WC predicts that cubic Cu$_{4}$I$_{3}$Cl in P-43m, no. 215 (remark: doubtful: it includes the strain energy of another functional's geometry) has an alloy formation enthalpy from the F-43m parent compounds CuI and CuCl of 21.94 meV atom⁻¹.
SCAN predicts that cubic Cu$_{4}$ICl$_{3}$ in P-43m, no. 215 (remark: doubtful: it includes the strain energy of another functional's geometry) has an alloy formation enthalpy from the F-43m parent compounds CuI and CuCl of 17.61 meV atom⁻¹.